Simulation summary

PBEsol ΔSCF on r²SCAN+rVV10 geometries gives an N atom (bonded to 3 C and Al) of intact adsorbed AlH3(NEtMe2) on (101) face of alpha-cristobalite SiO2 carrying 4.9 hydroxyls per square nanometre as single silanols (at a coverage of 0.61/nm²) (remark: not checked against measurements) a core-level N 1s binding-energy shift (relative to N bonded to 3 C and Al in gaseous AlH3(NEtMe2)) of -0.52 eV.

PBEsol ΔSCF on r²SCAN geometries predicts that C on N's site in β-Si3N4 in P63/m (charge +1, on the N site with 3 Si at 1.73 Å, atom: N with 1 C at 1.73 Å and 3 Si at 1.89 Å, 1.7 Å from the defect) (remark: such values missed their lab check) has a core-level N 1s binding-energy shift (relative to the same site in the perfect crystal) of 2.54 eV and a core-level N 1s binding-energy shift (relative to the mean over N's sites in the perfect crystal) of 2.25 eV.